First-principles data

compound	space group	method	remark	TASK-calculated energy separation between the lowest direct gap and the fundamental gap [eV]
Si2Se	Cmcm	TASK	-	0.00
BaCdO2	P3_121	TASK	-	0.01
SrZnO2	P3121	TASK	-	0.01
DyAlCO	P6_3mc	TASK	4f levels left out	0.90
BaZnO2	P3_121	TASK	-	0.02
Ba2SrO3	P-3m1	TASK	-	0.00
AlSiCN	P3m1	TASK	-	1.27
melilite-type Ba2ZnGe2O7	-	TASK	-	0.21
Sr4As2O	I4/mmm	TASK	-	0.08
Zn(C3H2O2N3)(HCO2)	Pca2_1	TASK	-	0.00
Sr3Si2As4	C2/c	TASK	-	0.04